Simulation summary

Q: What does PET-OMat-S (machine-learned potential) give for Ti₂CoIrSb₂ in P4̄m2?
A: The energy of mixing ΔE_mix (reference states: TiCoSb and TiIrSb, both in space group F4̄3m) is 14.49 meV atom⁻¹.